Relaxed structures from a DFT study of interstitial Cu at the As core of the 90° Shockley partial in AlAs (F-43m)

They can include metastable forms and reference structures, such as a clean host or a free molecule. Learned potentials proposed many of the starting structures, and made any amorphous part.

The defect in the dipole's cell (Al288As288Cu, charge +1), relaxed in r2SCAN:
577
Lattice="19.6482 -19.728 0.0167 22.0094 19.728 -0.0284 0 0 16.0645" pbc="T T T"
Al 22.734 -16.025 0.011
As 15.681 -13.554 0.01
Al 18.009 -12.731 0.01
As 10.991 -10.261 0.023
As 17.979 -10.268 0.007
Al 20.301 -9.45 0.005
As 20.34 -6.987 0.005
As 27.216 -7.004 0.004
Al 22.656 -6.16 0.001
Al 8.613 -6.122 0.017
As 8.518 -3.667 0.017
As 22.791 -3.696 -0.001
Al 3.816 -2.863 0.009
Al 18.211 -2.868 0
Al 1.101 0.418 0.013
Al 7.93 0.399 0.037
As 35.475 2.836 0.01
As 21.199 2.877 -0.005
Al 23.525 3.718 -0.007
Al 37.804 3.714 -0.015
Al 16.69 3.753 -0.001
As 30.654 6.122 0.04
As 16.757 6.196 0.007
As 23.638 6.175 -0.001
Al 19.053 6.999 0.001
Al 25.966 6.993 0.005
Al 32.991 6.98 0.004
As 19.07 9.452 0.007
As 26.002 9.455 0.001
Al 14.467 10.205 0.031
Al 21.371 10.282 -0.003
Al 28.329 10.284 0.012
As 21.325 12.742 -0.008
As 28.301 12.748 -0.005
Al 16.73 13.473 -0.001
Al 23.634 13.569 -0.011
As 23.512 16.027 -0.024
As 3.435 -0.417 0.07
Al 30.635 3.644 0.1
As 14.433 12.659 0.074
Al 31.946 -2.978 0.217
Al 13.979 0.612 0.25
As 32.481 -0.593 0.753
Al 11.653 0.601 1.359
As 34.779 -0.605 1.754
Cu 30.652 -4.737 1.903
As 12.261 -3.575 1.858
As 28.854 -0.45 1.947
Al 24.369 0.435 1.935
As 10.97 2.929 1.92
As 16.977 -16.841 2.013
Al 19.294 -16.013 2.017
As 19.174 -13.556 2.015
As 26.06 -13.531 1.99
Al 14.482 -12.755 2.02
Al 21.487 -12.738 2.013
As 14.477 -10.275 2.014
As 21.451 -10.277 2.01
As 28.322 -10.287 1.996
Al 30.652 -9.636 2.004
Al 23.756 -9.452 2.011
Al 9.831 -9.393 2.035
Al 16.815 -9.445 2.017
As 30.642 -7.161 2.029
As 16.858 -6.976 2.02
As 23.784 -6.992 2.009
As 9.843 -6.903 2.023
Al 19.194 -6.159 2.014
Al 26.087 -6.187 2.008
Al 12.194 -6.058 1.952
As 5.031 -3.669 2.026
As 19.332 -3.696 2.018
As 26.189 -3.724 2
Al 35.208 -3.023 1.99
Al 21.667 -2.857 2.003
Al 28.466 -2.887 2.009
Al 14.704 -2.816 1.985
As 22.024 -0.408 1.986
Al 17.548 0.408 2.032
Al 39.323 0.436 1.968
As 4.225 2.868 1.998
As 17.771 2.869 2.007
As 24.697 2.882 1.992
Al 34.205 3.597 2.021
Al 6.489 3.747 1.962
Al 20.071 3.705 2.008
Al 27.059 3.689 2.003
Al 13.236 3.786 1.97
As 34.151 6.09 2.004
As 13.298 6.226 2.005
As 20.181 6.164 2.01
As 27.143 6.155 2.009
Al 8.71 6.991 1.956
Al 15.607 6.978 2.016
Al 22.488 7.001 2.009
As 15.617 9.425 2.035
As 22.524 9.463 2.008
As 29.517 9.453 2.022
Al 17.914 10.246 2.016
Al 24.841 10.292 2.008
As 17.871 12.703 2.018
As 24.811 12.756 2
Al 20.163 13.546 2.002
Al 27.134 13.596 2.004
As 20.037 16.006 1.986
Al 22.327 16.85 1.983
As 21.987 19.304 1.984
Al 32.967 -6.344 2.138
Al 7.359 -2.791 2.059
As 15.274 -0.422 2.063
Al 4.644 0.421 2.054
Al 29.488 6.97 2.051
As 7.022 -0.343 2.178
As 31.768 2.794 2.157
As 32.925 -3.855 2.308
Al 31.083 0.432 2.487
As 11.797 -0.389 3.675
Al 11.204 -2.76 3.928
As 38.116 -0.423 3.918
Al 27.694 0.433 3.902
Al 35.748 0.427 3.898
Al 9.866 3.774 3.949
As 20.442 -16.851 4.023
Al 22.745 -16.026 4.027
As 15.679 -13.562 4.022
As 22.628 -13.569 4.021
Al 18.008 -12.737 4.022
Al 24.927 -12.749 4.015
As 10.993 -10.27 4.035
As 17.981 -10.276 4.02
As 24.882 -10.294 4.016
Al 20.303 -9.455 4.019
Al 27.183 -9.507 4.016
Al 13.319 -9.396 4.014
As 27.174 -7.06 4.014
As 20.344 -6.994 4.017
As 13.339 -6.908 3.993
Al 22.656 -6.162 4.016
Al 15.699 -6.12 4.026
Al 8.687 -6.004 4.034
As 29.487 -3.914 4.011
As 36.274 -3.775 4.043
As 15.804 -3.654 4.035
As 22.786 -3.702 4.009
As 8.715 -3.489 4.038
Al 3.794 -2.872 4.024
Al 18.186 -2.851 4.023
Al 25.096 -2.871 4.005
As 3.442 -0.421 4.016
As 25.401 -0.418 3.977
Al 1.124 0.423 3.997
Al 14.093 0.388 4.037
Al 20.92 0.424 4.027
As 28.215 2.849 4.035
As 14.327 2.861 3.964
As 21.212 2.877 4.012
As 35.454 2.865 4.01
As 7.564 3.011 3.997
Al 16.624 3.682 4.007
Al 23.538 3.715 4.004
Al 37.8 3.707 3.987
As 16.725 6.143 4.022
As 9.857 6.224 3.96
As 23.651 6.177 4.011
Al 12.157 6.996 4.01
Al 19.027 6.969 4.016
Al 25.979 7.006 4.015
Al 32.994 6.969 4.02
As 12.156 9.443 4.027
As 19.057 9.427 4.02
As 26.025 9.477 4.012
Al 21.358 10.268 4.016
Al 28.356 10.325 4.021
As 21.317 12.729 4.01
As 28.362 12.811 4.007
Al 16.731 13.493 4.034
Al 23.624 13.559 4.005
As 23.497 16.017 3.992
Al 18.881 16.851 3.983
Al 29.485 -6.374 4.055
As 18.582 -0.41 4.08
As 30.65 6.117 4.083
Al 14.474 10.192 4.051
As 14.456 12.633 4.113
Al 30.623 3.64 4.154
Al 31.711 -3.011 4.321
Al 8.046 0.61 4.27
As 31.189 -0.604 4.814
Al 10.368 0.599 5.382
As 28.876 -0.611 5.778
As 34.805 -0.478 5.929
Al 39.304 0.424 5.938
As 10.98 2.933 5.936
As 16.958 -16.851 6.025
Al 19.281 -16.024 6.03
As 19.165 -13.565 6.032
As 26.061 -13.528 6.037
Al 14.517 -12.716 6.031
Al 21.48 -12.747 6.031
As 21.442 -10.286 6.029
As 28.336 -10.283 6.021
As 14.494 -10.248 6.019
Al 23.748 -9.463 6.023
Al 9.832 -9.397 6.042
Al 16.829 -9.437 6.026
As 16.87 -6.976 6.021
As 23.771 -7.007 6.025
As 9.843 -6.907 6.038
Al 19.203 -6.159 6.024
Al 26.077 -6.222 6.032
Al 12.192 -6.058 6.022
As 26.154 -3.767 6.016
As 5.008 -3.7 6.023
As 19.342 -3.701 6.019
As 12.251 -3.572 6.022
Al 28.445 -3.018 6.038
Al 21.675 -2.863 6.021
Al 35.13 -2.939 6.04
Al 7.323 -2.808 6.029
As 22.041 -0.416 6.027
Al 24.353 0.446 6.005
As 4.216 2.874 6.024
As 17.747 2.864 6.02
As 24.681 2.891 6.02
Al 6.489 3.749 6.03
Al 13.268 3.717 5.981
Al 20.061 3.694 6.016
Al 27.03 3.714 6.021
As 13.293 6.172 6.004
As 20.174 6.156 6.023
As 27.134 6.174 6.029
As 34.199 6.168 6.026
Al 8.714 6.995 5.981
Al 15.596 6.962 6.032
Al 22.485 6.99 6.019
As 22.52 9.452 6.021
As 29.512 9.469 6.036
Al 17.911 10.233 6.029
Al 24.837 10.279 6.02
As 17.879 12.686 6.03
As 24.801 12.74 6.012
Al 20.163 13.552 6.016
Al 27.122 13.573 6.01
As 20.034 16.015 5.995
Al 22.327 16.857 5.997
As 22.003 19.316 5.973
Al 30.643 -9.517 6.051
As 30.648 -7.073 6.066
Al 32.948 -6.306 6.127
Al 14.664 -2.794 6.062
As 6.748 -0.41 6.102
Al 4.476 0.412 6.062
Al 17.379 0.417 6.072
Al 34.279 3.707 6.053
Al 29.476 6.993 6.067
As 15.612 9.412 6.057
As 32.916 -3.865 6.22
As 14.995 -0.348 6.185
As 31.946 2.844 6.177
Al 32.602 0.472 6.503
As 10.222 -0.406 7.681
Al 10.839 -2.785 7.936
Al 27.935 0.429 7.924
Al 35.966 0.404 7.89
As 20.432 -16.854 8.04
Al 22.733 -16.026 8.044
As 15.681 -13.554 8.042
As 22.631 -13.563 8.039
Al 18.009 -12.731 8.042
Al 24.921 -12.706 8.031
As 17.979 -10.268 8.039
As 24.895 -10.254 8.032
Al 20.301 -9.45 8.037
Al 27.204 -9.466 8.028
Al 13.327 -9.423 8.032
As 13.369 -6.951 8.008
As 20.341 -6.987 8.037
As 27.227 -7.007 8.037
Al 22.657 -6.161 8.035
Al 8.613 -6.122 8.049
Al 15.719 -6.146 8.031
As 29.613 -3.754 8.047
As 36.279 -3.798 8.023
As 8.518 -3.667 8.049
As 15.853 -3.69 8.027
As 22.794 -3.696 8.03
Al 3.815 -2.863 8.041
Al 18.211 -2.868 8.032
Al 25.112 -2.862 8.024
As 18.585 -0.426 8.026
As 25.561 -0.417 7.952
As 38.264 -0.434 7.975
Al 1.101 0.417 8.045
Al 20.9 0.426 8.014
As 35.474 2.835 8.042
As 7.628 2.876 8.011
As 21.199 2.877 8.027
As 28.245 2.865 8.004
As 14.406 3.012 8.016
Al 23.525 3.718 8.026
Al 37.802 3.713 8.018
Al 9.883 3.759 7.951
Al 16.689 3.753 8.032
As 9.854 6.205 7.983
As 16.757 6.196 8.041
As 23.638 6.175 8.032
Al 12.16 6.971 8.012
Al 19.052 7 8.034
Al 25.966 6.994 8.038
Al 32.991 6.98 8.037
As 12.157 9.415 8.023
As 19.069 9.453 8.04
As 26.002 9.456 8.034
Al 21.369 10.283 8.03
Al 28.329 10.284 8.045
As 21.325 12.743 8.025
As 28.3 12.748 8.027
Al 16.724 13.48 8.032
Al 23.633 13.569 8.021
As 23.51 16.028 8.006
Al 18.887 16.831 8.009
As 10.991 -10.261 8.055
Al 29.532 -6.225 8.063
As 3.435 -0.417 8.103
Al 7.93 0.4 8.07
Al 30.636 3.644 8.135
As 30.653 6.123 8.072
Al 14.459 10.208 8.064
As 14.434 12.658 8.117
Al 31.925 -3.011 8.278
Al 13.978 0.612 8.283
As 32.48 -0.606 8.783
Al 11.653 0.602 9.392
As 34.782 -0.615 9.786
As 12.261 -3.575 9.89
As 16.977 -16.841 10.045
Al 19.293 -16.013 10.049
As 19.174 -13.557 10.047
As 26.064 -13.529 10.022
Al 21.486 -12.738 10.046
As 14.477 -10.275 10.046
As 21.451 -10.278 10.043
As 28.337 -10.283 10.029
Al 23.756 -9.452 10.043
Al 30.651 -9.535 10.041
Al 16.815 -9.445 10.049
As 30.646 -7.097 10.049
As 23.787 -6.993 10.041
Al 19.194 -6.159 10.046
Al 26.092 -6.188 10.038
Al 12.194 -6.058 9.985
As 19.332 -3.696 10.049
As 26.197 -3.724 10.031
Al 35.154 -3.046 10.048
Al 21.668 -2.858 10.033
Al 28.497 -2.927 10.038
Al 14.704 -2.817 10.017
As 28.854 -0.471 9.977
As 22.025 -0.409 10.018
Al 24.371 0.433 9.967
Al 39.322 0.436 10.001
As 4.225 2.868 10.031
As 10.97 2.929 9.952
As 17.771 2.869 10.04
As 24.697 2.88 10.024
Al 6.489 3.75 9.994
Al 20.071 3.705 10.04
Al 27.06 3.688 10.035
Al 13.235 3.789 10.003
As 34.151 6.088 10.036
As 13.297 6.227 10.038
As 20.181 6.164 10.042
As 27.143 6.154 10.042
Al 8.713 7.001 9.989
Al 15.605 6.981 10.048
Al 22.488 7.001 10.041
As 22.524 9.463 10.04
Al 17.91 10.249 10.048
Al 24.841 10.293 10.04
As 17.869 12.705 10.05
As 24.811 12.756 10.033
Al 20.16 13.547 10.035
Al 27.133 13.596 10.037
As 20.038 16.006 10.018
Al 22.327 16.85 10.014
As 21.987 19.304 10.017
Al 14.482 -12.755 10.052
Al 9.831 -9.394 10.067
As 16.857 -6.977 10.052
As 9.843 -6.903 10.055
As 5.031 -3.669 10.057
Al 7.358 -2.791 10.091
As 15.275 -0.422 10.095
Al 4.644 0.422 10.086
Al 17.548 0.408 10.064
Al 34.202 3.595 10.054
Al 29.487 6.97 10.084
As 15.614 9.428 10.067
As 29.517 9.453 10.054
Al 32.934 -6.311 10.162
As 7.022 -0.343 10.21
As 31.767 2.789 10.189
As 32.895 -3.873 10.308
Al 31.081 0.423 10.511
As 11.797 -0.389 11.707
Al 27.699 0.425 11.928
Al 35.743 0.425 11.92
Al 24.927 -12.749 12.046
As 24.882 -10.295 12.047
Al 27.184 -9.504 12.037
Al 13.319 -9.397 12.046
As 27.183 -7.061 12.046
As 20.343 -6.995 12.049
As 13.339 -6.908 12.025
Al 22.655 -6.164 12.045
As 29.504 -3.928 12.019
As 22.783 -3.703 12.04
Al 25.093 -2.874 12.028
Al 11.204 -2.76 11.96
As 3.442 -0.421 12.048
As 25.403 -0.421 12.008
As 38.115 -0.423 11.951
Al 1.124 0.423 12.029
As 14.327 2.861 11.995
As 21.213 2.876 12.044
As 35.453 2.864 12.042
As 7.564 3.011 12.029
Al 16.624 3.683 12.039
Al 23.538 3.714 12.036
Al 37.799 3.706 12.019
Al 9.866 3.776 11.981
As 9.858 6.225 11.991
As 23.651 6.177 12.043
Al 12.154 7.006 12.039
Al 19.026 6.969 12.048
Al 25.979 7.006 12.046
As 12.15 9.448 12.048
As 26.025 9.477 12.044
Al 21.357 10.268 12.047
As 21.316 12.729 12.042
As 28.362 12.811 12.04
Al 23.624 13.559 12.038
As 23.498 16.017 12.024
Al 18.884 16.853 12.016
As 20.442 -16.852 12.055
Al 22.745 -16.026 12.058
As 15.679 -13.562 12.055
As 22.629 -13.569 12.053
Al 18.007 -12.738 12.054
As 10.993 -10.271 12.067
As 17.98 -10.276 12.052
Al 20.302 -9.456 12.05
Al 29.495 -6.351 12.05
Al 15.699 -6.121 12.058
Al 8.686 -6.004 12.066
As 36.286 -3.775 12.076
As 15.805 -3.655 12.067
As 8.715 -3.489 12.07
Al 3.795 -2.872 12.056
Al 18.186 -2.851 12.054
As 18.583 -0.41 12.112
Al 14.093 0.388 12.069
Al 20.92 0.423 12.059
As 28.215 2.844 12.065
As 16.724 6.144 12.053
As 30.65 6.116 12.115
Al 32.993 6.968 12.051
As 19.056 9.427 12.051
Al 14.465 10.2 12.081
Al 28.356 10.325 12.054
As 14.45 12.639 12.127
Al 16.725 13.495 12.065
Al 30.622 3.637 12.183
Al 31.708 -3.038 12.306
Al 8.046 0.611 12.302
As 31.191 -0.624 12.837
Al 10.367 0.599 13.414
As 28.879 -0.612 13.813
As 28.336 -10.282 14.047
Al 26.074 -6.224 14.049
Al 28.419 -3.021 13.955
As 34.806 -0.478 13.959
Al 24.353 0.445 14.034
Al 39.304 0.424 13.967
As 10.98 2.933 13.968
Al 13.268 3.717 14.012
Al 20.061 3.694 14.048
Al 27.03 3.712 14.049
As 13.294 6.172 14.03
Al 8.715 6.995 14.01
As 24.802 12.74 14.044
Al 20.163 13.551 14.047
Al 27.122 13.574 14.042
As 20.041 16.015 14.025
Al 22.332 16.858 14.029
As 22.003 19.316 14.005
As 16.958 -16.851 14.057
Al 19.281 -16.024 14.062
As 19.165 -13.565 14.064
As 26.062 -13.528 14.069
Al 14.516 -12.717 14.063
Al 21.48 -12.747 14.062
As 21.442 -10.286 14.061
As 14.493 -10.248 14.051
Al 23.746 -9.464 14.052
Al 30.642 -9.515 14.069
Al 9.832 -9.397 14.074
Al 16.828 -9.437 14.059
As 30.649 -7.068 14.08
As 16.87 -6.976 14.053
As 23.769 -7.008 14.057
As 9.843 -6.907 14.071
Al 32.95 -6.304 14.143
Al 19.203 -6.159 14.056
Al 12.192 -6.058 14.054
As 26.137 -3.77 14.052
As 5.008 -3.7 14.056
As 19.341 -3.702 14.052
As 12.251 -3.572 14.054
Al 21.674 -2.863 14.052
Al 35.13 -2.939 14.058
Al 7.323 -2.808 14.061
Al 14.665 -2.794 14.094
As 6.749 -0.41 14.134
As 22.041 -0.417 14.059
Al 4.476 0.412 14.094
Al 17.379 0.417 14.104
As 4.216 2.874 14.056
As 17.747 2.864 14.052
As 24.681 2.891 14.052
Al 6.489 3.749 14.062
Al 34.278 3.706 14.084
As 20.174 6.156 14.055
As 27.134 6.173 14.061
As 34.198 6.167 14.058
Al 15.596 6.964 14.063
Al 22.485 6.99 14.05
Al 29.476 6.992 14.098
As 15.612 9.415 14.085
As 22.52 9.452 14.053
As 29.512 9.468 14.068
Al 17.912 10.232 14.06
Al 24.837 10.279 14.052
As 17.879 12.684 14.06
As 32.913 -3.863 14.235
As 14.995 -0.348 14.217
As 31.945 2.841 14.207
Al 32.597 0.467 14.517
As 10.222 -0.406 15.713
Al 27.933 0.431 15.949
Al 35.967 0.405 15.916
Al 27.204 -9.467 16.05
As 13.369 -6.951 16.041
As 36.288 -3.805 16.035
As 29.586 -3.688 16.04
Al 10.839 -2.785 15.968
As 25.559 -0.414 15.985
As 38.265 -0.433 16.007
Al 20.9 0.426 16.046
As 7.627 2.875 16.042
As 28.244 2.866 16.036
As 14.406 3.012 16.047
Al 9.883 3.758 15.983
As 9.854 6.205 16.014
Al 12.163 6.96 16.039
As 12.165 9.409 16.038
Al 18.897 16.832 16.037
As 20.432 -16.854 16.073
As 22.631 -13.563 16.071
Al 24.921 -12.706 16.062
As 24.895 -10.253 16.064
Al 13.327 -9.423 16.064
Al 29.515 -6.238 16.055
Al 15.719 -6.146 16.064
As 15.853 -3.69 16.059
Al 25.105 -2.856 16.056
As 18.585 -0.426 16.058
